DFT results

crystal	symmetry	theory	formation energy [eV/atom]
LaO(OH)	No. 31	r²SCAN	-2.76
WCoP	No. 62	r²SCAN	-0.37